[LAK] F in place of O in the a-ZrO2 stack between TiN(001) electrodes, with an added 5.2 O/nm², interface 1, 1.9 Å from the electrode's outermost plane, site bonded to 1 Ti and 2 Zr, 8.6×10¹³ /cm² (remark: one site in one model; only its sign was checked against measurements): electron Schottky barrier shift (positive if the effective work function rises) = -0.14 eV
[hybrid DFT (HSE06)] O substituting for N in a stack of amorphous HfO2 sandwiched between TiN(001) electrodes, with 5.2 nm⁻² of excess O, in the interfacial atomic layer of the electrode at interface 1, 1 Hf and 5 Ti nearest neighbours, areal density 8.6×10¹³ cm⁻² (remark: one site in one model; only its sign was checked against measurements): electron Schottky barrier shift (positive if the effective work function rises) = -0.09 eV
[LAK] Ti vacancy in a stack of orthorhombic Hf0.5Zr0.5O2 between TiN(111) electrodes, on a site coordinated to 3 N + 1 O + 1 Zr in the electrode plane adjoining interface 1, at an areal concentration of 6.3×10¹³ cm⁻² (remark: one site in one model; the defect moves or rebonds away from this site; includes another atom's leaving its site; includes a wider rearrangement of the stack; another form of the defect shifts it differently; the oxide holds a little charge at the Fermi level; only its sign was checked against measurements): electron Schottky barrier shift (positive if the effective work function rises) = 0.27 eV